We ran HISS on CuBC4N4 (P-43m) (-0.8% biaxial strain in the (001) plane) and found that its computed Eg^dir is 5.628 eV.
When 8H-ZnS (+1.6% biaxial strain parallel to (11-20)) is calculated with r²SCAN+D4, the computed Eg^dir is 2.525 eV. In the lab, unstrained ZnS (8H, P63mc) shows a band gap of 3.83 eV.
We ran HSE06+D3(BJ) on SnPtS2Se2 (P3m1) and found that its computed Eg^dir is 1.913 eV.
When ZnSe (zinc selenide) (P3m1) (+3% biaxial strain parallel to (0001), zero out-of-plane strain) is calculated with PBEsol, the computed Eg^dir is 0.979 eV. In experiments on ZnSe (F-43m), the band gap is 2.7 eV (p-type).
When bct Si (I4/mmm) is calculated with PBEsol (remark: doubtful: the gap is so narrow that the bands may be crossed or inverted), the computed Eg^dir is 0.297 eV. As measured, Si (diamond, Fd-3m) has a smallest direct gap of 3.3 eV (300 K).
When ordered Mg0.4Cd0.6Se (I-4m2) (+1% biaxial strain parallel to (001), zero out-of-plane strain) is calculated with r²SCAN+rVV10, the computed Eg^dir is 1.735 eV.
When Be2MgHgSe4 (beryllium magnesium mercury selenide) (I-4) is calculated with HSE06, the computed Eg^dir is 2.597 eV.
When cubic perovskite SrSiO3 is calculated with HSE06, the computed Eg^dir is 5.454 eV.